{"formula": "Cs₃IrF₆(010) surface", "sg": "C2/m, monoclinic", "case": "12.8 Å thick", "xc": "optB88-vdW", "VBM depth below vacuum [eV]": 3.49}
{"formula": "Mg2VI6", "sg": "P-31m", "case": "sheet, 2 layers", "xc": "r2SCAN+D3(BJ)", "VBM depth below vacuum [eV]": 5.45}